Calculated properties

Task: estimate the r2SCAN on r2SCAN+rVV10 geometries result for a Ga atom (bonded to 3 Cl, and to 2 O of the surface) of intact adsorbed GaCl3 on bare amorphous InGaZnO4 substrate (coverage 0.86 per nm²) (remark: one small patch, and a learned potential made the glass; partly dissociated, with a bond stretched by over 18%).
Answer: Ga Bader charge (ground state) 1.75 e, final-state partial charge on Ga from Bader analysis, including the charge of the core hole 2.05 e and number of electrons gained by the adsorbate on core-hole formation from Bader analysis, which overestimates the charge transfer 0.31